Simulation summary

MgZnO2 (space group P4/mmm) | PBE+D3 (remark: doubtful: it includes the strain energy of another functional's geometry) | E$_{mix}$ (ref. MgO and ZnO, both Fm$\bar{3}$m): -1.780 meV per atom